Calculated properties

| formula | symmetry | case | functional | remark | result |
|---|---|---|---|---|---|
| GaAs | - | hydrogen interstitial migration, path: the lowest for long-range travel, charge -1 | HSE | the same calculation in r2SCAN missed its lab check | pressure derivative of the migration barrier, dE_m/dP -0.1 Å³; rate of change of the diffusion barrier with equibiaxial tensile strain in the (001) plane, lowest value over orientations -114 meV/%; rate of change of the diffusion barrier with equibiaxial tensile strain in the (001) plane, highest value over orientations 58 meV/%; smallest signed change in migration barrier per unit tensile strain over all orientations, uniaxial stress along [110] -134 meV/%; upper limit over orientations of the slope of hopping barrier versus tensile strain, uniaxial loading along [110] 28 meV/% |
| Ru(0001) with 1.0 F per nm² on its terrace | - | etch step *RuO2F + *F → RuO2F2(g) (the Ru is an adatom, and takes F from the terrace), 1.01 nm² cell | transition-state theory on r2SCAN+rVV10 | not checked against measurements; a higher saddle may lie on the way; the products lie above the transition state | decimal logarithm of the rate constant for surmounting the barrier (s⁻¹) at T = 25 °C 5.8; decimal logarithm of the rate constant for surmounting the barrier (s⁻¹) at T = 250 °C 8.9; decimal logarithm of the rate constant for surmounting the barrier (s⁻¹) at T = 600 °C 10.5 |
| a shorted capacitor of monoclinic (P21/c) Hf0.5Zr0.5O2 (001) between W(110) electrodes | - | 8 cation planes thick, ordered alloy, clamped to the polar phase's lattice, twofold axis a along the polar phase's long axis, bcc W strained to fit the film, abrupt single-domain model | LDA on r2SCAN+rVV10 geometries | not checked against measurements | absolute value of the out-of-plane field Ez in the film 0.0 MV/cm |
| isolated neutral F–Ir diatomic system | - | lowest-energy state found, zero impact parameter, as a function of c.m. collision energy | scalar-relativistic r2SCAN | not checked against measurements; lacks spin-orbit coupling, which matters here | closest-approach distance at 1 eV 1.421 angstrom; closest-approach distance at 3 eV 1.375 angstrom; closest-approach distance at 10 eV 1.272 angstrom; closest-approach distance at 30 eV 1.121 angstrom; closest-approach distance at 100 eV 0.907 angstrom; closest-approach distance at 300 eV 0.703 angstrom |
| β-Si3N4 | - | oxygen–carbon complex (O_N–C_Si), defect charge -1, C1 point symmetry | r²SCAN | - | average C–N bond length over 3 bonds to the defect C 1.520 angstrom; average O–Si bond length over 2 bonds to the defect O 1.635 angstrom; total magnetic moment (spin contribution) 0 μ_B |
| 4H-SiC | P63mc | vacancy of Si, 4H polytype, charge -1, spin 3/2, on the hexagonal site of Si, about C3v symmetry, nucleus: C with 4 Si at 1.88 to 1.91 Å, 2.96 Å from the atom with the most spin, mean of 6 alike | PBEsol on HSE06 geometries | - | ¹³C isotropic hyperfine parameter a_iso 3.99 MHz; anisotropic ¹³C HFC A_aniso (A∥ = A_iso + 2A_aniso) 1.49 MHz; Voronoi spin population of the atom 0.041 electrons |
| aqueous conversion of [FeCl2(H2O)4] (octahedral, quintet) to [FeCl2(H2O)2] (tetrahedral, quintet) | - | mass-balanced with liquid-phase water | ωB97M-V/SMD//B3LYP-D4 with no outer waters | not checked against measurements | standard free energy change ΔG° at 25 °C -4.5 kJ mol⁻¹ |
| the gas-phase reaction HfH(NMe2)3 → HfH(NMe2)2 + NMe2 | - | - | r2SCAN-D4//PBE0-D3(BJ) | not checked against measurements | bond dissociation energy at 298 K (as an enthalpy) 384.0 kJ mol⁻¹ |